First-principles data

[DFT (r2SCAN)] Al3 Pt1 Rh2 Zr3 in P-62m, hexagonal: interband ε2 (3 eV) = 16, interband ε2 (5 eV) = 10
[DFT (r2SCAN)] Nb1 Rh5 in Cmmm, orthorhombic: mean Bader basin volume (Nb) = 11.6 Å³, mean Bader basin volume (Rh) = 14.8 Å³